{"formula": "PO2", "sg": "Cm", "xc": "r2SCAN+rVV10", "E_f [eV/atom]": -1.98}
{"formula": "ZnAlPSe", "sg": "Pmc2_1, No. 26", "xc": "HSE06", "calculated bandgap energy [eV]": 3.16}
{"formula": "Na2TlFe3O6", "sg": "P1", "xc": "r²SCAN", "density ρ [g/cm³]": 4.46, "cohesive energy per atom [eV/atom]": 4.52}
{"formula": "YHBr", "sg": "R-3m, No. 166", "xc": "rev-vdW-DF2", "total magnetic moment per atom [Bohr magnetons per atom]": 0.00}
{"formula": "Rb3(OH)3·2H2O", "sg": "Pm", "xc": "r2SCAN+rVV10", "density ρ [g/cm³]": 3.13, "cohesive energy per atom [eV/atom]": 3.55}
{"formula": "NaTmPt4", "sg": "F-43m, No. 216", "xc": "r²SCAN", "remark": "4f levels left out", "calculated bandgap energy [eV]": 0.00}
{"formula": "PdTl2Pb", "sg": "I4/mcm, No. 140", "xc": "r2SCAN+rVV10", "density ρ [g/cm³]": 12.06, "formation energy ΔEcp relative to the most competing phases [meV/atom]": 36, "cohesive energy per atom [eV/atom]": 3.18, "electronic density of states at the Fermi level N(EF) [per eV per atom]": 0.41}
{"formula": "Cs3SbBr6", "sg": "R-3c, No. 167", "xc": "HSE06", "calculated bandgap energy [eV]": 3.91}